First-principles data

revPBE gives GaInO3 in R-3, rhombohedral (remark: doubtful: it includes the strain energy of another functional's geometry) a formation energy per atom of -1.5 eV per atom. r2SCAN meta-GGA predicts that TaNb2WO8 in Cmm2, orthorhombic has a formation energy per atom of -2.6 eV per atom. DFT (PBEsol) predicts that LaYNb2O8 in C2, monoclinic has a formation energy per atom of -3.2 eV per atom. DFT (PBE) gives ordered Ge0.25Si0.75C in P3m1, trigonal a formation energy per atom of 0.0 eV per atom. optB88-vdW predicts that Ga2Se2Te in R-3m, rhombohedral (remark: doubtful: it includes the strain energy of another functional's geometry) has a formation energy per atom of -0.4 eV per atom. DFT (PBE) gives a sheet of Sn2Pt2S3Se5 a formation energy per atom of -0.4 eV per atom. DFT-LDA gives a sheet of Hf2Sn2Te3SSe4 (remark: doubtful: it includes the strain energy of another functional's geometry) a formation energy per atom of -0.6 eV per atom. PET-OMAD-S (machine-learned potential) predicts that titanium monosilicide in Cmmm, orthorhombic has a formation energy per atom of -0.6 eV per atom. As measured, TiSi (Pnma) has a formation enthalpy of -39.2 kcal/mol (298 K). DFT-LDA gives Cs2FI in R-3m (remark: doubtful: it includes the strain energy of another functional's geometry) a formation energy per atom of -2.2 eV per atom. r2SCAN meta-GGA gives marcasite-type osmium diphosphide in Pnnm, orthorhombic a formation energy per atom of -0.6 eV per atom. Measurements on it find a formation enthalpy of -33 kcal/mol (298 K). rVV10 gives HfTaZr6Si8 in Pm, monoclinic (remark: doubtful: it includes the strain energy of another functional's geometry) a formation energy per atom of -0.7 eV per atom. PET-OMat-S (machine-learned potential) gives an atomically thin sheet of ordered Ba0.5Sr0.5HfSe6 a formation energy per atom of -0.8 eV per atom. revTPSS predicts that Pt6NiIrSi8 in Cm, monoclinic (remark: doubtful: it includes the strain energy of another functional's geometry) has a formation energy per atom of -0.7 eV per atom. SevenNet-0 (machine-learned potential) gives chalcopyrite beryllium silicon nitride a formation energy per atom of -1.3 eV per atom. MACE-MPA-0 (machine-learned potential) predicts that CoCuSn2 in P-3m1, trigonal has a formation energy per atom of 0.0 eV per atom. PET-OMat-S+D3(BJ) (machine-learned potential) gives HfSnS2Se2 in Pm, monoclinic a formation energy per atom of -0.9 eV per atom. DFT (PBEsol) predicts that Al2GaAs3 in Imm2 (remark: doubtful: it includes the strain energy of another functional's geometry) has a formation energy per atom of -0.4 eV per atom. DFT (PBE) gives VPdNi in Imm2, orthorhombic a formation energy per atom of -0.2 eV per atom. r2SCAN+D3(BJ) predicts that an atomically thin sheet of 2H-tin(IV) sulfide (1-layer slab) (remark: doubtful: it includes the strain energy of another functional's geometry) has a formation energy per atom of -0.5 eV per atom. PET-MAD-S 1.6 (machine-learned potential) predicts that NbMoV8Si6 in I-42m, tetragonal has a formation energy per atom of -0.6 eV per atom. PBE+D3(BJ) gives Ca2Au2Pb in P4/mbm, tetragonal (remark: doubtful: it includes the strain energy of another functional's geometry) a formation energy per atom of -0.7 eV per atom. DFT-LDA predicts that BaAu2O4 in I41/a, tetragonal (remark: doubtful: it includes the strain energy of another functional's geometry) has a formation energy per atom of -1.3 eV per atom. PET-OMat-S (machine-learned potential) predicts that ordered YSc1.5AlIn0.5N4 in Pmm2, orthorhombic has a formation energy per atom of -1.3 eV per atom. MACE-MPA-0 (machine-learned potential) predicts that ordered Al2Mg0.5Zn0.5O4 in F-43m, cubic has a formation energy per atom of -3.0 eV per atom.